Calculated properties

[PBEsol] c-boron nitride, carbon interstitial migration, path: the lowest for long-range travel, charge +2 (remark: not checked against measurements): lowest principal component of the activation elastic dipole tensor, transition state minus the orientation average of the ground state (positive if the crystal expands) = -11.2 eV, intermediate principal value of the saddle-point elastic dipole tensor relative to the orientation-averaged ground state (positive = expansive) = -3.7 eV, max. principal value of the migration dipole tensor, transition state minus orientational average of the ground state (> 0 for expansion) = 17.6 eV